Calculated properties

Compound & System & Method & Remark & Theoretical gap between the filled and empty levels at Γ (in a periodic sheet of 70 atoms) [eV] \\
\hline
one HF molecule on free-standing monolayer h-BN with a divacancy & dissociated and chemisorbed & r2SCAN+rVV10 & bonds of the sheet break open; one such state, which may not be the lowest & 3.67 \\